First-principles data

compound	symmetry	system	theory	remark	result
NiAs-type PtSn	P6_3/mmc	Zn atom occupying a Sn lattice site, 1 in 24	DFT-r2SCAN	-	substitution energy E_sub 0.42 eV
FeIr8	I4/mmm	(110)-oriented surface, 11.4 Å film	MACE-MPA-0 (machine-learned potential)	-	surface energy γ 2.66 J/m²
La5Si2Sb	Fmmm	Ga atom occupying a Si lattice site, 1 in 8	HSEsol+SOC	-	D(E) averaged from about 0.4 eV below to about 0.4 eV above E_F 0.920 states/eV per atom
Sc2AgSi2	P4/mbm	neutral Xe interstitial, 30-atom cell	DFT-r2SCAN	-	D(E) averaged from about 0.4 eV below to about 0.4 eV above E_F 0.376 states/eV per atom
TaNbMoMn	P4mm	(110)-oriented surface, 13.2 Å film	r2SCAN+rVV10	doubtful: the cells may be in different spin or electronic states, so their differences needn't come from the stated change	D(E) averaged from about 0.2 eV below to about 0.2 eV above E_F 0.792 states/eV per atom
Y4GeBi2Te	P2/m	-	r2SCAN+D3(BJ)-ATM+SOC	-	D(E) averaged from about 0.4 eV below to about 0.4 eV above E_F 0.195 states/eV per atom
ordered Mg2.5Zn0.5Ga2	P4/mmm	(110)-oriented surface, 9.3 Å film	DFT-PBEsol	doubtful: the cells may differ in a second way, such as a distortion that only some of them made, so their differences needn't come from the stated change	work function 3.86 eV
Ga5AlP5As	P3m1	Si atom occupying a P lattice site (site 1 of 5), 1 in 15	DFT (LDA)	-	computed widest band gap in the vicinity of the Fermi level 0.857 eV; computed ε(lowest unoccupied) − ε(highest occupied) 0.000 eV
As3Se4	R-3m	two-dimensional crystal, 1 layer	r2SCAN+D3(BJ)	-	nearest-neighbor distance averaged over all atoms 2.650 Å; vertical distance between the top and bottom atoms 9.320 Å; unit-cell edge length a 3.884 Å
YAgS2	P3m1	-	DFT-HSE06	-	compression modulus 62 GPa
ordered CuInSe1.5S0.5	C2	-	DFT-PBEsol	-	Hill shear modulus 23.68 GPa; E_VRH 63.46 GPa; maximum phonon frequency at Γ (simulation cell) 294.5 cm-1; ΔE_mix vs. I-42d CuInSe2 and I-42d CuInS2 1.473 meV per atom; Hill-averaged Poisson ratio 0.340; aggregate compressional wave velocity V_P 4.176 km s⁻¹
FeCuSb2Te2	Pmc21	-	DFT-HSE06	not the ground state; doubtful	computed E_gap 0.34 eV
Y4Au3Zn	Pmm2	neutral native Zn interstitial, 32-atom cell, from the pure elements	r2SCAN+SOC	doubtful: it includes the strain energy of another functional's geometry	E_form 0.67 eV
A15 Ti3Pt	-	Mo atom occupying a Ti lattice site, 1 in 24	AM05	doubtful: it includes the strain energy of another functional's geometry	substitution energy E_sub 0.13 eV
Ca6VO8	I4/mmm	-	PBEsol+DMFT	-	maximum dynamically screened moment of a d shell in the paramagnetic state 1.005 μB; largest equal-time local magnetic moment of any d shell 1.528 μB
Mg2Pd3Si	R-3m	Al substituting for Si, 1 in 4	DFT-HSE06	-	substitution energy E_sub 0.06 eV
V4CrIr5	P4/mmm	(101)-oriented surface, 10.7 Å film	DFT-PBEsol	-	D(E) averaged from about 0.2 eV below to about 0.2 eV above E_F 0.999 states/eV per atom
Sc6AsS5	C2/m	(010) surface, 5.5 Å film	DFT-r2SCAN	-	computed E_gap 0.00 eV
CdZn2S3	Cc	(010) surface, 5.9 Å film	DFT-HSE06	-	computed E_gap 3.17 eV
ilmenite-type ZnGeO3	-	Ni atom occupying a Ge lattice site, 1 in 8	r2SCAN+rVV10	-	substitution energy E_sub 2.85 eV
ordered NbWS0.5Te3.5	P3m1	Sb atom occupying a S lattice site, 1 in 4	DFT-HSE06	-	D(E) averaged from about 0.4 eV below to about 0.4 eV above E_F 0.399 states/eV per atom
SnGe3	R3m	neutral Ge vacancy (site 3 of 6), 32-atom cell	DFT (LDA)	-	D(E) averaged from about 0.4 eV below to about 0.4 eV above E_F 0.154 states/eV per atom
Na2NbVS4	P-6m2	neutral S vacancy (3-fold site), 32-atom cell	DFT-r2SCAN	doubtful: the moment doesn't fit the electron count, so bands are partly filled on this k-mesh	total spin magnetic moment of the cell 4.75 μB; largest on-site spin moment 1.884 μB
Co2Pt	Pnma	(100) surface, 10.3 Å film	DFT-r2SCAN	-	work function 4.62 eV
Sr2CuO3	Immm	Re substituting for Sr, 1 in 10	DFT-PBEsol	-	D(E) averaged from about 0.4 eV below to about 0.4 eV above E_F 0.211 states/eV per atom
AgZn4	Immm	(001)-oriented surface, 13.6 Å film	DFT-r2SCAN	-	surface energy γ 1.20 J/m²
La4YIn5	P4/mmm	(101)-oriented surface, 11.2 Å film	DFT-PBEsol	-	surface energy γ 1.16 J/m²
TiIrPdCu	F-43m	-	rev-vdW-DF2	-	D(E) averaged from about 0.2 eV below to about 0.2 eV above E_F 0.328 states/eV per atom; mean carrier speed at the Fermi energy 3.886 10⁵ m/s
ScPt2Zn	I-4m2	(100)-oriented surface, 5.7 Å film	DFT-PBEsol	-	work function 4.46 eV
δ-MoN	P63mc	La substituting for Mo (site 1 of 2), 1 in 16	DFT-r2SCAN	-	D(E) averaged from about 0.4 eV below to about 0.4 eV above E_F 0.413 states/eV per atom
BaCa2MgSi2O8	P-3	Sb substituting for Si, 1 in 6	r2SCAN+rVV10	-	total spin magnetic moment of the cell 1 μB; largest on-site spin moment 0.253 μB
In2CrMnO6	P1	-	DFT-HSE06	-	computed widest band gap in the vicinity of the Fermi level 2.358 eV; computed ε(lowest unoccupied) − ε(highest occupied) 2.358 eV; largest on-site spin moment 3.517 μB